{"compound": "Ga₂PtPdLa₂N₂", "space_group": "P4̄m2", "system": "1/1 superlattice", "method": "WC", "density of states within about 0.4 eV of the Fermi level [states/eV per atom]": 0.336}
{"compound": "intermetallic TlSnBi", "space_group": "P3m1", "method": "WC", "density of states within about 0.4 eV of the Fermi level [states/eV per atom]": 0.499}
{"compound": "intermetallic TiCuAu", "space_group": "P6/mmm", "system": "1/1 superlattice", "method": "PBEsol+SOC", "density of states within about 0.4 eV of the Fermi level [states/eV per atom]": 0.734}
{"compound": "Ir3Ge2", "space_group": "P-3m1", "method": "r2SCAN-L", "density of states within about 0.4 eV of the Fermi level [states/eV per atom]": 0.253}
{"compound": "Au₂Ni₂ZrHfSi₄", "space_group": "P4̄m2", "system": "2/2 superlattice", "method": "r2SCAN-L", "density of states within about 0.4 eV of the Fermi level [states/eV per atom]": 0.369}
{"compound": "intermetallic Pt₂Al₃", "space_group": "P3̄m1", "method": "r2SCAN+SOC", "density of states within about 0.4 eV of the Fermi level [states/eV per atom]": 0.175}
{"compound": "TaSeS", "space_group": "Cm", "method": "HSE06+D3(BJ)", "density of states within about 0.4 eV of the Fermi level [states/eV per atom]": 0.363}
{"compound": "intermetallic SrMg₃Ag₂", "space_group": "P6/mmm", "method": "HSE06", "density of states within about 0.4 eV of the Fermi level [states/eV per atom]": 0.427}
{"compound": "tantalum molybdenum carbide (TaMoC₂)", "space_group": "P6̄m2", "system": "1/1 superlattice", "method": "r2SCAN", "density of states within about 0.4 eV of the Fermi level [states/eV per atom]": 0.502}
{"compound": "intermetallic LaFeAl₃", "space_group": "Pm3̄m", "method": "N12", "density of states within about 0.4 eV of the Fermi level [states/eV per atom]": 0.461}
{"compound": "strontium calcium iridium oxide (SrCaIr₂O₆)", "space_group": "Amm2", "system": "1/1 superlattice", "method": "OFR2", "density of states within about 0.4 eV of the Fermi level [states/eV per atom]": 0.496}
{"compound": "lithium cobalt silicide (LiCo₂Si)", "space_group": "Fm3̄m", "method": "rMS-RPBEl", "density of states within about 0.4 eV of the Fermi level [states/eV per atom]": 0.485}
{"compound": "intermetallic Hf₄Cr₂ZnCd", "space_group": "Pmmm", "system": "1/1 superlattice", "method": "LDA", "density of states within about 0.4 eV of the Fermi level [states/eV per atom]": 1.048}
{"compound": "Zr2HfTiSi4", "space_group": "P21", "system": "2 + 2 superlattice", "method": "r2SCAN", "density of states within about 0.4 eV of the Fermi level [states/eV per atom]": 0.311}
{"compound": "NbW3", "space_group": "Immm", "method": "HSE06", "density of states within about 0.4 eV of the Fermi level [states/eV per atom]": 0.330}
{"compound": "palladium nickel germanide (PdNiGe)", "space_group": "P4/nmm", "method": "r2SCAN-L", "density of states within about 0.4 eV of the Fermi level [states/eV per atom]": 0.225}
{"compound": "AlB2", "space_group": "P6/mmm", "method": "LDA", "density of states within about 0.4 eV of the Fermi level [states/eV per atom]": 0.126}
{"compound": "cerium gold silicide (CeAuSi)", "space_group": "P6₃mc", "method": "r2SCAN+SOC", "remark": "doubtful: the cells may be in different spin or electronic states, so their differences needn't come from the stated change", "density of states within about 0.4 eV of the Fermi level [states/eV per atom]": 1.492, "largest spin moment on one atom [μB]": 0.837, "largest orbital moment on one atom, in size [μB]": 0.323}
{"compound": "titanium vanadium nitride (TiVN₂)", "space_group": "P3̄m1", "system": "3/3 superlattice", "method": "r2SCAN", "density of states within about 0.4 eV of the Fermi level [states/eV per atom]": 0.640}
{"compound": "intermetallic PdPtAuZn", "space_group": "P4/mmm", "system": "1/1 superlattice", "method": "optB86b-vdW", "density of states within about 0.4 eV of the Fermi level [states/eV per atom]": 0.668}
{"compound": "ordered TaMo₁.₅W₁.₅", "space_group": "Pmmn", "system": "2/2 superlattice", "method": "r2SCAN", "density of states within about 0.4 eV of the Fermi level [states/eV per atom]": 0.417}
{"compound": "Cu3Ti-type SnCu₃", "method": "r2SCAN", "density of states within about 0.4 eV of the Fermi level [states/eV per atom]": 0.256}
{"compound": "titanium zinc gallium nitride (Ti₄ZnGaN₂)", "space_group": "P6̄m2", "system": "1/1 superlattice", "method": "PBEsol", "density of states within about 0.4 eV of the Fermi level [states/eV per atom]": 0.453}
{"compound": "AgPtCu2", "space_group": "P2/m", "system": "3 + 3 superlattice", "method": "mBEEF", "density of states within about 0.4 eV of the Fermi level [states/eV per atom]": 0.342}